{"formula": "(100)-oriented PtNi3 surface", "sg": "I4/mmm, tetragonal", "case": "7.2 Å film", "xc": "PBEsol", "surface energy [J/m2]": 2.53}
{"formula": "hexagonal cesium trichlorovanadate(II)", "sg": "P6_3/mmc, hexagonal", "case": "(11-20) facet, 14.4 Å film", "xc": "r²SCAN", "remark": "not the ground state", "surface energy [J/m2]": 0.20}
{"formula": "CoPt2Ni2", "sg": "R3m", "case": "(11-20) surface, 6.6 Å film", "xc": "PBEsol", "surface energy [J/m2]": 2.31}
{"formula": "(10-10)-oriented Hf2ZrMo3N6 surface", "sg": "P-62m, hexagonal", "case": "13.2 Å film", "xc": "r²SCAN", "surface energy [J/m2]": 2.32}
{"formula": "(110)-oriented Hf2ZrIrN surface", "sg": "Cmcm, orthorhombic", "case": "12.4 Å film", "xc": "GAM", "remark": "doubtful: it includes the strain energy of another functional's geometry", "surface energy [J/m2]": 2.23}
{"formula": "(010)-oriented In4PAs3 surface", "sg": "Pmn2_1, orthorhombic", "case": "17.1 Å film", "xc": "PBEsol", "surface energy [J/m2]": 0.54}
{"formula": "LaPt2Ge", "sg": "Cmcm", "case": "(001) surface, 12.5 Å film", "xc": "r2SCAN+rVV10", "remark": "doubtful: it includes the strain energy of another functional's geometry", "surface energy [J/m2]": 1.31}
{"formula": "(101)-oriented Ti3RhPt2 surface", "sg": "P4/mmm, tetragonal", "case": "10.9 Å film", "xc": "r2SCAN+SOC", "remark": "doubtful: it includes the strain energy of another functional's geometry", "surface energy [J/m2]": 2.28}
{"formula": "(10-11)-oriented Co2NiCu2 surface", "sg": "R-3m, rhombohedral", "case": "6.4 Å film", "xc": "PBEsol", "surface energy [J/m2]": 2.46}
{"formula": "(100)-oriented Mg2LaSnGe surface", "sg": "I4mm, tetragonal", "case": "6.6 Å film", "xc": "HSE06", "remark": "doubtful: it includes the strain energy of another functional's geometry", "surface energy [J/m2]": 1.08}
{"formula": "Fe2Co3Ge", "sg": "P-3m1", "case": "(10-10) surface, 3.4 Å film", "xc": "PBEsol", "surface energy [J/m2]": 2.47}
{"formula": "(100)-oriented WMo2Ge4Si2 surface", "sg": "Fmm2, orthorhombic", "case": "9.2 Å film", "xc": "PBEsol", "surface energy [J/m2]": 2.08}
{"formula": "Hf3Ti2TaN6", "sg": "C2/m", "case": "(010) surface, 4.7 Å film", "xc": "HISS", "remark": "doubtful: it includes the strain energy of another functional's geometry", "surface energy [J/m2]": 2.94}
{"formula": "(001)-oriented PtPd8 surface", "sg": "I4/mmm, tetragonal", "case": "3.9 Å film", "xc": "PET-OMAD-S (machine-learned potential)", "surface energy [J/m2]": 1.81}
{"formula": "(100)-oriented V3PtN surface", "sg": "C2/m, monoclinic", "case": "4.4 Å film", "xc": "PBEsol", "surface energy [J/m2]": 2.74}
{"formula": "(11-20)-oriented CsRhSe2 surface", "sg": "P-3m1, trigonal", "case": "9.7 Å film", "xc": "SevenNet-0 (machine-learned potential)", "surface energy [J/m2]": 0.15}
{"formula": "CaTiF6 (calcium fluorotitanate)", "sg": "C2/m, monoclinic", "case": "(100) facet, 12.3 Å film", "xc": "r²SCAN", "surface energy [J/m2]": 0.33}
{"formula": "NiAs-type AlP", "sg": "P63/mmc", "case": "(10-10) surface, 12.4 Å film", "xc": "HSE12", "remark": "doubtful: it includes the strain energy of another functional's geometry", "surface energy [J/m2]": 1.22}
{"formula": "(11-20)-oriented TiPdGe surface", "sg": "P6_3mc, hexagonal", "case": "6.3 Å film", "xc": "TM", "remark": "doubtful: it includes the strain energy of another functional's geometry", "surface energy [J/m2]": 2.09}
{"formula": "(11-20)-oriented MnFe2Ni surface", "sg": "R-3m, rhombohedral", "case": "6.1 Å film", "xc": "PET-OMat-S (machine-learned potential)", "surface energy [J/m2]": 2.50}
{"formula": "(11-20)-oriented Hf4AlC2Se surface", "sg": "P-6m2, hexagonal", "case": "8.3 Å film", "xc": "r²SCAN", "surface energy [J/m2]": 2.21}
{"formula": "(110)-oriented Pd4AuSn surface", "sg": "C2/m, monoclinic", "case": "10.7 Å film", "xc": "PET-MAD-S 1.6 (machine-learned potential)", "surface energy [J/m2]": 1.53}
{"formula": "(010)-oriented monoclinic scandium oxide fluoride surface", "case": "7.7 Å film", "xc": "PBEsol", "surface energy [J/m2]": 2.04}
{"formula": "(010)-oriented TaRh6Pt5 surface", "sg": "Cmmm, orthorhombic", "case": "17.4 Å film", "xc": "MACE-MPA-0 (machine-learned potential)", "surface energy [J/m2]": 1.97}
{"formula": "(110)-oriented TaNb2Al surface", "sg": "P4/mmm, tetragonal", "case": "11.9 Å film", "xc": "LDA", "remark": "doubtful: it includes the strain energy of another functional's geometry", "surface energy [J/m2]": 2.41}
{"formula": "Zr3O2", "sg": "R-3c", "case": "(10-11) surface, 11.5 Å film", "xc": "SevenNet-l3i5 (machine-learned potential)", "surface energy [J/m2]": 0.66}
{"formula": "(11-20)-oriented Zr4ZnGaC2 surface", "sg": "P-6m2, hexagonal", "case": "8.2 Å film", "xc": "r²SCAN", "surface energy [J/m2]": 1.82}
{"formula": "NbAu4Ag", "sg": "P4/mmm", "case": "(110) surface, 8.1 Å film", "xc": "MS-PBEl", "remark": "doubtful: it includes the strain energy of another functional's geometry", "surface energy [J/m2]": 1.31}
{"formula": "(100)-oriented Mg4PtCu surface", "sg": "I422, tetragonal", "case": "9.6 Å film", "xc": "HSE06", "remark": "doubtful: it includes the strain energy of another functional's geometry", "surface energy [J/m2]": 1.16}
{"formula": "Ca2Pd6As3", "sg": "P-62m", "case": "(10-10) surface, 18.9 Å film", "xc": "r2SCAN+SOC", "remark": "doubtful: it includes the strain energy of another functional's geometry", "surface energy [J/m2]": 0.91}
{"formula": "(110)-oriented Ta5W4Ru surface", "sg": "P4/mmm, tetragonal", "case": "9.0 Å film", "xc": "SevenNet-0 (machine-learned potential)", "surface energy [J/m2]": 2.69}
{"formula": "(100)-oriented Au3Ag4In2 surface", "sg": "C2/m, monoclinic", "case": "8.8 Å film", "xc": "HSEsol+SOC", "remark": "doubtful: it includes the strain energy of another functional's geometry", "surface energy [J/m2]": 1.10}